compound	space group	theory	formation energy [eV/atom]
Mg$_{2}$CdY$_{3}$Cu$_{3}$	No. 38	r²SCAN	-0.27
SrTaNO$_{2}$	No. 108	MACE-MPA-0+D3(BJ) (machine-learned potential)	-2.58